Calculated properties

Compound & Space group & Theory & Formation energy per atom [eV atom⁻¹] \\
\hline
hexagonal CeCo3B2 & P6/mmm, no. 191 & BEEF-vdW & -0.44 \\
α-strontium metatantalate & - & DFT (LDA) & -3.37 \\
ZnSb2O6 & P42/mnm & DFT-r2SCAN & -1.60 \\
cubic BST50 & Fm-3m & RPBE & -2.91 \\